Compound & Space group & Case & Method & Remark & Substitutional energy [eV] \\
\hline
Zr3CN2 & P-1 & P substituting for C, 1 in 4 & DFT-PBE & - & 1.2 \\
ordered W0.75Mo0.25O3 & Amm2 & substitutional F impurity at the O site (F_O) (site 4 of 5), on 1 of 24 sublattice sites & DFT-PBE & doubtful: it includes the strain energy of another functional's geometry & -1.1 \\
Mg2BeZn2S5 & R3m & Sb substituting for S (next to 1 Be and 3 Zn), 1 in 20 & DFT (LDA) & doubtful: it includes the strain energy of another functional's geometry & 4.0 \\
NbTi2N3 & I4/mmm & substitutional Sn impurity at the Nb site (Sn_Nb), on 1 of 5 sublattice sites & DFT-r2SCAN & - & 5.2 \\
ordered Sn1.5Ge1.5N4 & Imm2 & substitutional Sb impurity at the Ge site (Sb_Ge) (4-fold site), on 1 of 6 sublattice sites & DFT-PBEsol & doubtful & 1.3 \\
HfSiSe & P4/nmm & substitutional C impurity at the Se site (C_Se), -1% biaxial strain in the (001) plane, 1/16 doping & PW91 & doubtful: it includes the strain energy of another functional's geometry & 3.1 \\
GeSi2N4 & P21/m & C substituting for N (site 3 of 4), 1 in 16 & DFT-PBEsol & - & 3.4 \\
hcp Co & - & substitutional Fe impurity (Fe_Co), on 1 of 36 sublattice sites & DFT-PBE & doubtful: it includes the strain energy of another functional's geometry & 0.1 \\
RuVTiC & P-3m1 & substitutional Cl impurity at the C site (Cl_C) (next to 6 Ti), on 1 of 8 sublattice sites & DFT-PBEsol & - & 1.7 \\
ordered Sc0.8Al0.2N & R-3m & substitutional O impurity at the N site (O_N) (site 3 of 3), on 1 of 20 sublattice sites & DFT-PBEsol & doubtful & -3.1 \\
La & I4/mmm & substitutional Zr impurity (Zr_La), on 1 of 36 sublattice sites & PET-OMAD-S (machine-learned potential) & doubtful: it relaxed to a cell whose proportions differ from the given one's by over 8% & -1.0 \\
NbTaPdSe6 & Cm & substitutional P impurity at the Se site (P_Se) (site 1 of 6), on 1 of 30 sublattice sites & rVV10 & - & 1.1 \\
chalcopyrite InCuTe2 & - & substitutional Hg impurity at the In site (Hg_In), on 1 of 8 sublattice sites & DFT-PBE & - & 0.6 \\
ZrTiSi2Ge2 & P2 & Sc substituting for Zr (next to 6 Ge and 4 Si), 1 in 4 & PET-MAD-S 1.6 (machine-learned potential) & - & 0.5 \\
ordered In0.5Al0.5P & P1 & substitutional Pb impurity at the Al site (Pb_Al) (site 4 of 4), on 1 of 8 sublattice sites & DFT-PBE & - & 2.4 \\
Zr3O & R-3c & substitutional C impurity at the O site (C_O), on 1 of 8 sublattice sites & DFT-PBEsol & doubtful: it includes the strain energy of another functional's geometry & 4.1 \\
chalcopyrite MgGeP2 & - & substitutional Al impurity at the Ge site (Al_Ge), on 1 of 8 sublattice sites & PET-OMAD-S+D3(BJ) (machine-learned potential) & - & -0.4 \\
MoTiS3Se & P3m1 & substitutional Bi impurity at the Ti site (Bi_Ti), on 1 of 4 sublattice sites & PBE+D3(BJ) & - & 4.7 \\
ordered Mg0.8Zn0.2O & C2/m & substitutional Cl impurity at the O site (Cl_O) (next to 5 Mg and 1 Zn), on 1 of 15 sublattice sites & LAK & doubtful: it includes the strain energy of another functional's geometry & 7.0 \\
Pd3PtZr4Si4 & Pm & substitutional Sc impurity at the Zr site (Sc_Zr) (site 2 of 4), on 1 of 8 sublattice sites & PET-OMat-S (machine-learned potential) & - & 0.1 \\
A15 Cr3Si & - & substitutional Al impurity at the Si site (Al_Si), on 1 of 8 sublattice sites & DFT-PBE & doubtful: it includes the strain energy of another functional's geometry & 1.0 \\
CuTaS2 & P63mc & substitutional Hf impurity at the Ta site (Hf_Ta), on 1 of 8 sublattice sites & MACE-MPA-0 (machine-learned potential) & - & -1.0 \\
AlInAsSb & R3m & substitutional Ge impurity at the Al site (Ge_Al), on 1 of 7 sublattice sites & r²SCAN+D3(BJ) & doubtful: it includes the strain energy of another functional's geometry & 1.5 \\
TaTe2 & P63/mmc & substitutional P impurity at the Te site (P_Te), on 1 of 16 sublattice sites & DFT (LDA) & doubtful: it includes the strain energy of another functional's geometry & 0.2 \\